Calculated properties

r²SCAN gives Y4RuPt3 (110) (P4/mmm) (film thickness 7.3 Å) a work function of 3.48 eV.
r²SCAN predicts that neutral Ni_{Al} (next to 11 Al and 1 Ni) in NiAl8 (I4/mmm) (27-atom cell, Ni-rich growth conditions) has a formation energy of -0.91 eV.